Simulation summary

According to r²SCAN, TaNb$_4$Mo in Cmmm (under uniaxial strain of -2% in the [100] direction) has a density of states within about 0.2 eV of the Fermi level of 1.151 states/eV per atom, an energy relative to the unstrained cell of 3.762 meV/atom and a uniaxial stress, positive in tension of -3.268 GPa. At the LDA level, BaAg$_2$SiSe$_4$ in I$\bar{4}$2m shows a volume of 24.5 Å³ per atom. At the GGA-PBEsol level, Mg$_2$TiAl in P4/mmm (in the unit cell of Mg$_2$TiSn) shows a resistivity times mean free path, ρλ (in the basal plane) of 15.42 10⁻¹⁶ Ω m² and a resistivity times mean free path, ρλ (along c) of 20.46 10⁻¹⁶ Ω m². According to GGA-PBEsol, HfSi$_2$GeO$_8$ in Cmmm (remark: without LO-TO splitting) has a highest zone-center phonon of 882 cm⁻¹. According to BEEF-vdW, HfAuAg in I4mm has a formation energy of -0.23 eV per atom. At the GGA-PBEsol level, Ge$_6$S$_5$Se in P$\bar{3}$m1 shows a lowest optical phonon at the zone centre (negative if imaginary) of -88.25 cm⁻¹. According to r2SCAN+D3(BJ), Be$_3$Zn$_3$S$_5$Se in P3m1 (ε$_{biax}$ = +2% in the (0001) plane) has a calculated smallest direct gap of 2.940 eV. According to GFN1-xTB (tight binding), wurtzite BeSe in P63mc (+3% biaxial strain in the (11-20) plane) has a volume of 17.9 Å³ per atom.